Computed values

| compound | symmetry | theory | result |
|---|---|---|---|
| PtS<sub>2</sub>Tl<sub>2</sub> | Pbam | r2SCAN meta-GGA | electron effective mass along c 0.25 m₀; electron effective mass along [010] 0.60 m₀; electron m* (∥ a) 0.74 m₀ |
| Cs2NbNiS4 | Fddd | r²SCAN+rVV10 | electron m* (∥ a) 9.7 m₀; electron effective mass along [010] 13 m₀ |
| Cs<sub>3</sub>Te<sub>18</sub>Tm<sub>11</sub> | C2/m | r²SCAN+rVV10 | electron effective mass along [010] 0.19 m₀; electron m* (∥ a) 1.0 m₀; electron effective mass perpendicular to the ab plane 8.3 m₀ |
| copper magnesium oxide (CuMgO2) | I4_1/amd, tetragonal | r2SCAN meta-GGA | m<sub>e</sub>* in the ab plane 1.1 m₀; electron effective mass along c 29 m₀ |
| MoO<sub>4</sub>Zr | C2/m | r²SCAN+U | electron effective mass at 28° from [101] 1.3 m₀; electron effective mass along [010] 3.1 m₀; electron effective mass at 11° from [10−1] 8.0 m₀ |
| I<sub>4</sub>PaZr | Cm | r²SCAN+rVV10 | electron effective mass along [010] 3.3 m₀; electron effective mass along c 22 m₀ |
| Cs<sub>6</sub>O<sub>2</sub>Te | P31m | r²SCAN+rVV10 | m<sub>e</sub>* in the ab plane 0.38 m₀; electron effective mass along c 0.34 m₀ |
| Cu3In3O8 | P21/c | r2SCAN meta-GGA | electron effective mass along [010] 3.9 m₀; conduction-band effective mass along the bc-plane normal 4.3 m₀; electron effective mass along c 14 m₀ |
| Ca2PtO4 | Cmmm | r2SCAN meta-GGA | electron effective mass along c 1.0 m₀; electron m* (∥ a) 2.0 m₀; electron effective mass along [010] 3.4 m₀ |
| N<sub>2</sub>OZr<sub>2</sub> | P1 | r2SCAN meta-GGA | conduction-band effective mass 20° off the ac-plane normal 0.65 m₀; electron effective mass at 18° from [01−1] 0.69 m₀; m<sub>e</sub>* (16° from [100]) 0.74 m₀ |
| Br<sub>4</sub>CdIn<sub>2</sub> | Pbam | r²SCAN+rVV10 | electron effective mass along c 0.25 m₀; electron m* (∥ a) 0.96 m₀; electron effective mass along [010] 4.2 m₀ |
| Ag2Zr(BO3)2 | C2/m | r2SCAN meta-GGA | electron mass 5° off the c-axis 0.41 m₀; electron effective mass along [010] 0.42 m₀; effective mass of electrons at an angle of 5° to the normal of the (100) plane 0.54 m₀ |
| AgLaS<sub>2</sub>SeSr | Cmcm | r²SCAN+rVV10 | electron m* (∥ a) 0.59 m₀; electron effective mass along c 1.5 m₀; electron effective mass along [010] 2.1 m₀ |
| Al<sub>3</sub>B<sub>4</sub>LaO<sub>12</sub> | R32 | r2SCAN meta-GGA | m<sub>e</sub>* in the ab plane 8.1 m₀; electron effective mass along c 14 m₀ |
| Al<sub>2</sub>BrClSe<sub>2</sub> | Cm | r²SCAN+rVV10 | electron effective mass along [010] 0.16 m₀; electron mass 2° off the c-axis 1.3 m₀; effective mass of electrons at an angle of 2° to the normal of the (100) plane 45 m₀ |
| K2LiSbS4 | I-42m | r²SCAN+rVV10 | m<sub>e</sub>* in the ab plane 1.4 m₀; electron effective mass along c 4.9 m₀ |